Calculated properties

barium strontium magnesium germanide BaSrMg2Ge2 (Pmn2_1, no. 31) by DFT-PBE → density ρ 4.20 g/cm^3, energy relative to the most stable decomposition products 30 meV per atom, crystal binding energy relative to isolated atoms 2.84 eV/atom, density of states at the Fermi energy 0.015 per eV per atom
magnesium boride MgB7 (Cmmm, no. 65) by DFT-PBE → density ρ 2.45 g/cm^3, crystal binding energy relative to isolated atoms 5.62 eV/atom, density of states at the Fermi energy 0.00 per eV per atom; vs expt.: MgB7 (MgAlB14 type, Imma): density 2.59 g/cm³ (powder)
PdICl (P2_1/c, no. 14) by r²SCAN+rVV10 → density ρ 5.50 g/cm^3, crystal binding energy relative to isolated atoms 2.85 eV/atom
Pt2Tl (Fd-3m) by DFT-r2SCAN → density ρ 17.37 g/cm^3, energy relative to the most stable decomposition products 65 meV per atom, crystal binding energy relative to isolated atoms 4.55 eV/atom, density of states at the Fermi energy 0.52 per eV per atom